First-principles data

A neutral Mn-on-Cr antisite defect in rhombohedral AlCr3Mn2S8 (R-3m, No. 166) (calculated in a cell of 28 atoms) was studied in DFT-PBEsol, where its total spin moment per cell equals 0.903 Bohr magnetons and its largest on-site spin moment equals 3.843 Bohr magnetons.
Sb on the Ge site in triclinic MnYGeO5 (P-1, No. 2) (substituted fraction x = 1/4) was studied in SOGGA11, where its total spin moment per cell equals 1 Bohr magnetons and its largest on-site spin moment equals 4.443 Bohr magnetons.
Nb on the Cr site in Cu3Au-type Pt3Cr (substituted fraction x = 1/8) was studied in r2SCAN-L (remark: doubtful), where its total spin moment per cell equals 20.69 Bohr magnetons.
Sc on the Ca site in tetragonal PdCaF4 (I4/mcm, No. 140) (substituted fraction x = 1/4) was studied in r2SCAN+rVV10, where its total spin moment per cell equals 1 Bohr magnetons and its largest on-site spin moment equals 0.247 Bohr magnetons.
Within rVV10, vanadium on the Sn site (next to 4 S and 2 Se) in triclinic Sn3Nb2S6Se4 (P1, No. 1) (substituted fraction x = 1/6) (remark: doubtful: it relaxed to a cell whose proportions differ from the given one's by over 8%) is found to have a total spin moment per cell of 1 Bohr magnetons and a largest on-site spin moment of 0.951 Bohr magnetons.
Within DFT (LDA), a neutral Cr vacancy in tetragonal AlCr (P4/nmm, No. 129) (calculated in a cell of 32 atoms) is found to have a total spin moment per cell of 0.000 Bohr magnetons and a largest on-site spin moment of 0.000 Bohr magnetons.
Within r2SCAN+rVV10, a neutral Hg vacancy in rhombohedral MnHgF6 (R-3, No. 148) (calculated in a cell of 32 atoms) is found to have a total spin moment per cell of 10 Bohr magnetons and a largest on-site spin moment of 2.557 Bohr magnetons.
Within DFT (LDA), Cd on the Li site in orthorhombic MnLi2Br4 (Cmmm, No. 65) (substituted fraction x = 1/8) (remark: doubtful) is found to have a total spin moment per cell of 19.1 Bohr magnetons.
Within r2SCAN+rVV10, S substituting for As in Cs2GeAs2 (Ibam) (1 in 12) is found to have a total spin moment per cell of 1 Bohr magnetons and a largest on-site spin moment of 0.193 Bohr magnetons.
A neutral Y vacancy in rhombohedral FeYGe2 (R-3m, No. 166) (calculated in a cell of 32 atoms) was studied in DFT (LDA) (remark: not the ground state; doubtful), where its total spin moment per cell equals 11.94 Bohr magnetons.
Within DFT-PBEsol, a neutral Pt vacancy (next to 10 Cu and 2 Ni) in orthorhombic Cu9Ni3Pt4 (Amm2, No. 38) (calculated in a cell of 32 atoms) (remark: doubtful: two programs disagree under PBEsol) is found to have a total spin moment per cell of 0.817 Bohr magnetons.
A neutral In vacancy (site 1 of 3) in trigonal AlGa4In3N8 (P3m1, No. 156) (calculated in a cell of 48 atoms) was studied in DFT-HSE06, where its total spin moment per cell equals 3 Bohr magnetons and its largest on-site spin moment equals 0.635 Bohr magnetons.